Computed values

Li3CoMn2O6 [C2] by r²SCAN+U => m_h* along [10−1] 2.8 m_0, effective mass of holes at an angle of 2° to [101] 22 m_0
FrAl(SO4)2 [P-3] by r2SCAN => m* of holes parallel to the (001) plane 6.8 m_0, hole effective mass along the c axis 3.9 m_0
SrICl [P2_1/m] by r²SCAN+rVV10 => hole effective mass along b 0.89 m_0, hole effective mass along [100] 1.5 m_0, hole effective mass m_h* normal to the (001) plane 21 m_0
Li2BaSbH [Cmcm] by r2SCAN => hole effective mass along the c axis 0.18 m_0, hole effective mass along [100] 0.29 m_0, hole effective mass along b 2.6 m_0